* CdHgSeTe (Pm, No. 6): WC (remark: without LO-TO splitting) highest optical phonon frequency at Γ 183 cm⁻¹
* SnTaS3Se (P3m1): DFT-r2SCAN near-Fermi-level density of states (DOS, window half-width ≈ 0.2 eV) 0.344 states/eV per atom